Simulation summary

isolated TiO2(100) slab of 4 cation layers cleaved from bulk anatase (I41/amd), bare by HSE06 on r2SCAN+rVV10 geometries (remark: not checked against measurements; these methods wrongly put other TiO2 phases below rutile) -> energy relative to the bulk rutile (P42/mnm) phase 264.4 meV per cation, energy of the crystal that it was cut from relative to the bulk rutile (P42/mnm) phase -91.7 meV per cation